Computed values

gaseous Al(C17H30N3)(Me)2 (C17H30N3 has SMILES C1CCC(N=C([N-]C2CCCCC2)N2CCCC2)CC1), from the crystal with space group Pbcn, 4 formula units per primitive cell by rev-vdW-DF2 → permanent electric dipole moment (μ) 5.61 D, average Al–N bond length 1.947 angstrom, average Al–C bond length 1.978 angstrom
gaseous Sc(NCO)3, name: tris(isocyanato)scandium by binary-encounter-Bethe (BEB) theory on Hartree-Fock orbitals with an ωB97M-V threshold (remark: not checked against measurements; Hartree-Fock's electronic state may differ from DFT's) → peak value of the total electron ionisation cross-section Q$_{ion}$ 14.7 Å², peak position of the electron-impact ionization cross section 94 eV